First-principles data

1. NiCo3Rh2Ti2 [Fmmm, No. 69]: r2SCAN meta-GGA average distance from Ni to its 12 nearest neighbors 2.580 Å